DFT-r2SCAN predicts that an In atom (bonded to 5 O; 2.64 Å from the defect) at interstitial H (charge +1; as a hydroxyl; nearest metals In at 2.6 Å, Zn at 2.7 Å, Zn at 2.7 Å, Zn at 2.7 Å and Ga at 3.3 Å) in reduced-density amorphous InGaZnO4 (ρ = 5.24 g cm⁻³) (remark: such values missed their lab check, which had only other elements; a learned potential made the glass) has a quadrupole coupling C_Q of ¹¹⁵In of 212 MHz and a field-gradient asymmetry η of 0.79.